Calculated properties

amorphous SiO₂ with 4.1 OH/nm², reaction O-H* + RuO4 → O-RuO3(OH)* at a full inhibitor layer of methanesulfonic acid (bound by MeSO3H + OH* → CH3SO3* + H2O; 3.4 per nm²), less one molecule per cell,, cell footprint 1.45 nm²
functional: rev-vdW-DF2//r²SCAN+rVV10
remark: not checked against measurements; one patch of a glass that a learned potential made; the slab has a lower form
transition-state energy (relative to the separated reactants): 0.96 eV
activation barrier (from the adsorbed state): 1.44 eV
shift of the transition-state energy by the inhibitor (inhibited less uninhibited surface, each at its best site): 0.25 eV
reaction energy (from the separated reactants to the adsorbed products): 0.75 eV